Computed values

r2SCAN meta-GGA predicts that orthorhombic Fe4ScSi2 [Pnnm] (nonmagnetic calculation) has a density of 6.30 g/cm^3, an atomization energy per atom of 4.71 eV per atom and an electronic DOS g(E_F) of 1.45 per eV per atom.
HSE06 hybrid DFT predicts that trigonal Ti2Zr2Fe3Li2Na3O15 [P321] has a calculated bandgap of 3.17 eV.
r2SCAN meta-GGA predicts that tetragonal Os4CoTa2ScB2 [P4/mbm] has a shear modulus of 166 GPa and a Young's modulus E of 417 GPa.
PBEsol+DMFT at 600 K with a fixed double counting, paramagnetic predicts that trigonal Al8Pd2NiCoFe4 [P3m1] has an E_g (DMFT, paramagnetic) of 0.0 eV, a largest instantaneous local magnetic moment along one axis from DMFT of 2.62 μB and a largest long-time local moment (z component, paramagnetic DMFT) of 2.31 μB.